DFT results

HSE06 gives ZrTi2AlB (space group P4/mmm) a DOS near EF (about ±0.2 eV) of 0.442 states/eV per atom, an arithmetic mean of the Voigt and Reuss shear moduli of 106.0 GPa, a Young's modulus (Voigt–Reuss–Hill average) of 252.8 GPa, an elastic stiffness constant C11 of 320.7 GPa, an elastic stiffness constant C12 of 52.68 GPa and an elastic stiffness constant C13 of 37.46 GPa.
vdW-DF3-opt1 predicts that TaTi2Ru3 (space group P4/mmm) has a DOS near EF (about ±0.2 eV) of 0.616 states/eV per atom.
AM05 gives NbCd3 (space group Pm-3m) a DOS near EF (about ±0.2 eV) of 0.425 states/eV per atom and a ⟨vF⟩ of 4.740 10⁵ m/s.
r2SCAN predicts that ScCu4Cd (space group F-43m) (-2.4% equibiaxial strain in (110)) has a DOS near EF (about ±0.2 eV) of 0.475 states/eV per atom, a strain energy of 12.62 meV atom⁻¹ and an avg. in-plane stress (+ = tension) of -6.101 GPa.
PBEsol predicts that EuAgSeF (space group P4/nmm) (ε_[110] = +3%, uniaxial) has a DOS near EF (about ±0.2 eV) of 2.624 states/eV per atom, a spin polarisation near the Fermi level of 98.79 %, a maximum site-projected spin moment of 6.719 Bohr magnetons, a strain energy of 3.773 meV atom⁻¹ and a uniaxial stress (+ tensile, − compressive) of 2.029 GPa.
PBEsol gives CaRhP (space group P6_3/mmc) a DOS near EF (about ±0.2 eV) of 0.650 states/eV per atom, an arithmetic mean of the Voigt and Reuss shear moduli of 32.96 GPa, a Young's modulus (Voigt–Reuss–Hill average) of 88.96 GPa, an elastic stiffness constant C11 of 199.5 GPa, an elastic stiffness constant C12 of 145.2 GPa and an elastic stiffness constant C13 of 52.28 GPa.
MS-B86bl gives Hf2NbGe (space group P4/mmm) a DOS near EF (about ±0.2 eV) of 0.708 states/eV per atom and a ⟨vF⟩ of 3.696 10⁵ m/s.
HSE06 predicts that LaCoNiAs2 (space group I-4m2) has a DOS near EF (about ±0.2 eV) of 0.358 states/eV per atom, a spin polarisation near the Fermi level of 0.80 % and a maximum site-projected spin moment of 1.864 Bohr magnetons.
r²SCAN+rVV10 gives WRh2Al (space group P4/mmm) (remark: doubtful: the average over energy may be far from the value at the Fermi level itself, and can even change the other way) a DOS near EF (about ±0.2 eV) of 0.268 states/eV per atom and a ⟨vF⟩ of 6.809 10⁵ m/s.
LDA predicts that SnSi6C (space group P3m1) (at 15 GPa) has a DOS near EF (about ±0.2 eV) of 0.257 states/eV per atom.
r2SCAN gives Ti2Mo2Rh (space group I4/mmm) a DOS near EF (about ±0.2 eV) of 0.417 states/eV per atom, a Drude plasma energy ħω_p averaged over directions of 3.836 eV, a basal-plane Drude plasma energy ħω_p of 4.404 eV, a ρ0λ averaged over transport directions of 18.11 10⁻¹⁶ Ω m² and an ab-plane ρ × λ of 13.45 10⁻¹⁶ Ω m².
PBEsol predicts that CaCu2SiP (space group I4mm) has a DOS near EF (about ±0.2 eV) of 0.211 states/eV per atom, an arithmetic mean of the Voigt and Reuss shear moduli of 68.64 GPa, a Young's modulus (Voigt–Reuss–Hill average) of 169.0 GPa, an elastic stiffness constant C11 of 190.5 GPa, an elastic stiffness constant C12 of 43.24 GPa and an elastic stiffness constant C13 of 67.60 GPa.